Simulation summary

At the PET-OMAD-S (machine-learned potential) level, TaVSn₂ [I4mm] (P = 3 GPa) (remark: without LO-TO splitting) shows a highest-frequency Γ mode without LO–TO splitting of 243 cm-1.